Computed values

Calculations on villiaumite (sodium fluoride) with LDA yield a Poisson's ratio from the Hill-averaged bulk and shear moduli of 0.249, a vL (polycrystal) of 6.068 km/s, a transverse wave speed cT in a polycrystalline solid of 3.507 km/s and an elastic Debye temperature θD of 512.6 K. Measurements on it find a Poisson's ratio of 0.24, a longitudinal speed of sound of 5.67 km/s (298 K), a transverse speed of sound of 3.34 km/s (rock salt, polycrystal) and a Debye temperature of 492 K (NaCl structure, from elastic constants, near 0 K). Calculations on wurtzite germanium carbide (space group P63mc) with GGA-PBEsol yield a CBM effective mass of 0.33 mₑ.